Simulation summary

When the point defect Al_i in polar orthorhombic zirconia (with the pure elements as reservoirs) is calculated with rev-vdW-DF2 with HSE06 band edges (remark: a lower state may be missing; not checked against measurements), the midgap formation energy is -0.17 eV and the defect charge state q (EF at midgap) is 3 e.
We ran HSE06//r²SCAN+rVV10 on the removal of one surface atom as SiCl4(g) on rearranged configuration of a-SiO2 with surface OH after HCl adsorption at 5.5 molecules/nm² (1.45 nm² cell) (remark: not checked against measurements; a rebuilt layer, which a real surface needn't reach; an upper bound; one patch of a glass that a learned potential made) and found that its ΔE_rem (minimum over sites found, any ligands supplied by the surface) is 1.55 eV.
We ran r2SCAN meta-GGA on the point defect Cl_P in gallium phosphide and found that its Bader charge on Cl for defect charge state q = +2 is -0.66 e, its Bader charge on Cl for defect charge state q = +1 is -0.67 e, its Bader charge on Cl for defect charge state q = 0 is -0.70 e, its Bader charge on Cl for defect charge state q = -1 is -0.72 e and its Bader charge on Cl for defect charge state q = -2 is -0.70 e.
When H-decorated O vacancy near the interface of amorphous Al2O3 on amorphous InGaZnO4 (2.5 Å into the amorphous InGaZnO4 from interface 2) is calculated with HSE06 hybrid DFT (remark: one site in one model; the passivant doesn't stay bonded at the defect; includes a wider rearrangement of the stack; its depth differs with its charge; not checked against measurements), the binding energy relative to interstitial H 4.7 Å into amorphous InGaZnO4, bound positive, Fermi level at the amorphous InGaZnO4 conduction band edge is -0.22 eV.
When the gas-phase dissociative electron attachment e⁻ + GaMe(NHMe) → GaMe + NHMe⁻ is calculated with CCSD(T)//ωB97X-D3(BJ) (remark: not checked against measurements), the Eth (thermochemical, 0 K) is 1.40 eV.
When Ga–O bond cleavage in Ga(OH)2(H2O)-OGa(OH)2(H2O) (a cluster model of Ga2O3) by OH⁻ in aqueous solution (3 further explicit waters, etchant at 1 mol/L, hydrolysis) is calculated with LC-ωPBE-D3(BJ)/SMD//B3LYP-D4 (remark: this method missed its lab check; includes the metal's uptake of water; the metal may hold too few waters; forms with a further bridge, which can be much lower, were left out), the ΔGRC relative to isolated reactants (T = 25 °C) is -47.5 kJ mol⁻¹, the Gibbs energy of the activated complex for gallium–oxygen bond rupture minus that of the isolated reactants at 25 °C is -17.9 kJ mol⁻¹ and the Gibbs energy ΔG of the post-reactive complex relative to the reactants at infinite separation (25 °C) is -35.7 kJ mol⁻¹.
When gaseous In(NMe2)2 (name: bis(dimethylamido)indium) is calculated with ωB97M-V//ωB97X-D3(BJ), the energy change on structural relaxation of the anion after vertical electron attachment is -0.39 eV.
When the point defect Rh_Si in beta-silicon nitride (net spin 1 μB at charge -2 and 0 μB at charge -3, in a metastable form at charge -2) is calculated with HISS (remark: one charge is never the lowest (negative U); the spin is unsure; this method missed its lab check), the triple acceptor level (-3/-2) above Ev is 5.27 eV and the triple acceptor level (-3/-2) below Ec is 1.35 eV.